{"compound": "[Cd(C2H7NO)(OH)(H2O)4]⁺(aq)", "system": "octahedral, singlet, ligand bound by 1 amine N, protonated at alcohol O; ligand, in any protonation state: ethanolamine", "method": "B3LYP-D4/C-PCM with 12 explicit outer waters", "average Cd–N(amine) bond length [Å]": 2.340, "average Cd–O distance to the hydroxo ligands [Å]": 2.241, "average Cd–OH₂ bond length [Å]": 2.416, "number of solute–H···OH₂ hydrogen bonds to the outer waters": 9, "total number of HBs accepted from the outer solvating waters": 4}